DFT results

HSE06 predicts that K2O (space group P42/mnm) has a computed band gap of 1.83 eV.
BEEF-vdW predicts that ordered TaW0.5Mo1.5N2 (space group P4mm) has a computed band gap of 0.00 eV.
HSE06 gives ordered Mg0.25Cd0.75S0.25Se0.75 (space group Cm) a computed band gap of 2.01 eV.
HSE06 gives HgZn2SSe2 (space group Imm2) a computed band gap of 1.38 eV.
HISS gives the (010) facet of VNbO4 (space group Cmm2) (10.0 Å thick film) a computed band gap of 0.00 eV.
HSE06 predicts that the (11-20) facet of CsFeGaF6 (space group P312) (8.1 Å thick film) has a computed band gap of 3.57 eV.
r²SCAN gives the (100) facet of Ti3Ge2 (space group P4/mbm) (10.1 Å thick film) a computed band gap of 0.00 eV.
HSE06 predicts that the (0001) facet of TiZn3 (space group P63/mmc) (8.5 Å thick film) has a computed band gap of 0.00 eV.